When Pbcn-phase HfO2 with Si and Ce substituting 6.25% and 6.25% of the cations, respectively (fully relaxed, single Hf28Si2Ce2O64 SQS) is calculated with r²SCAN+rVV10 (remark: not checked against measurements), the min(a_pc, b_pc, c_pc) is 4.951 Å, the intermediate pseudocubic lattice parameter is 5.130 Å and the largest of the three pseudocubic cell lengths is 5.587 Å.